CAM-B3LYP gives neutral interstitial Cs (Cs(i)) in monoclinic CsTiTe2 (C2/c) (32-atom supercell) a M_tot per cell of 9 Bohr magnetons and a highest spin moment of any atom of 1.173 Bohr magnetons.
HSE12 gives cubic Cs2SnF6 (Fm-3m) a calculated largest energy gap near the Fermi level of 8.717 eV and a calculated energy separation between the highest filled and lowest empty states of 8.717 eV.
PBEsol predicts that tetragonal PdAuIn2 (110) (P4/mmm) (film 9.4 angstroms in thickness) has a calculated bandgap energy of 0.0 eV.
PET-OMAD-S (machine-learned potential) predicts that monoclinic KAlTe2 (C2/c) has a Hill shear modulus of 6.87 GPa, an E_VRH of 17.69 GPa, a VRH Poisson's ratio of 0.287, an aggregate compressional wave velocity VP of 2.467 km s⁻¹, a transverse wave speed cT in a polycrystalline solid of 1.349 km s⁻¹ and a Debye temperature from elastic constants of 136.5 K.
HSE06 predicts that tetragonal V5CoPt4 (110) (P4/mmm) (film 5.6 angstroms in thickness) (remark: doubtful: it includes the strain energy of another functional's geometry) has a surface energy γ of 2.9 J/m².
PBEsol gives orthorhombic CdZn4Se3Te2 (Imm2) a calculated bandgap energy of 0.7 eV.
PBEsol+DMFT predicts that a (0001) slab of TiGe2 (≈11 Å thick, Ti → Hf substitution at the outermost Ti sites) has a max. long-lived d moment (PM state) of 0.114 Bohr magnetons, a maximum equal-time d-shell moment of 1.635 Bohr magnetons and a quasiparticle mass enhancement 1/Z of 1.060.
PBEsol gives tetragonal TiCoNiZn (100) (I-4m2) (film 3.8 angstroms in thickness) an average DOS within approximately ±0.2 eV of the Fermi level of 0.926 states/eV per atom.
PBEsol predicts that tetragonal MnRu5Al10 (I4mm) has a magnetic moment per atom of 0.1 Bohr magnetons per atom.
PET-OMat-S (machine-learned potential) gives rhombohedral Mg2Zn3SSe4 (R3m) a Hill shear modulus of 21.76 GPa, an E_VRH of 57.30 GPa, an elastic modulus C11 of 86.14 GPa, an elastic modulus C12 of 36.17 GPa, an elastic modulus C13 of 31.16 GPa and an elastic modulus C33 of 99.20 GPa.
SCAN+rVV10 predicts that MgCd2HgTe4 (I-4) has a calculated bandgap energy of 0.9 eV.
HISS gives hexagonal SrPdSb (11-20) (P63/mmc) (film 4.5 angstroms in thickness) a calculated bandgap energy of 0.0 eV.